DFT results

Within DFT-PBEsol, BaCaRu2O8 [P-1] is found to have a highest spin moment of any atom of 0.858 Bohr magnetons.

CaPt$_{3}$Ga$_{2}$ [P6/mmm] was studied in DFT-PBEsol (remark: doubtful), where its electronic density of states near the Fermi level (within about 0.4 eV) equals 0.244 states/eV per atom.

Pd$_{2}$Ni$_{2}$SnGe [P-1] was studied in DFT-HSE06, where its enthalpy of formation equals -0.48 eV/atom.

Within PET-OMat-S (machine-learned potential), an YNi$_{6}$Ge$_{6}$(10-11) slab [P6/mmm] (7.7 Å film) is found to have a specific surface energy of 1.10 J/m².